RPBE predicts that h-TiAl2 (remark: doubtful: it includes the strain energy of another functional's geometry) has a formation energy per atom of -0.43 eV/atom.
PBEsol predicts that the (100) surface of GeSi2C2Sn (Imm2) (7.8 Å film) has a mean NN distance of 2.012 Å, a slab thickness between the outermost nuclei of 6.730 Å and a minimum nearest-neighbour distance of 1.779 Å.
rVV10 gives substitutional B on the Ge site (site 2 of 3) in Ge3Bi2Te6 (Cm, #8) (1/9 substitution) a substitutional energy of 2.24 eV.
r²SCAN predicts that Cd2TiSnO6 (R3, #146) has an atomic volume of 12.5 A^3/atom.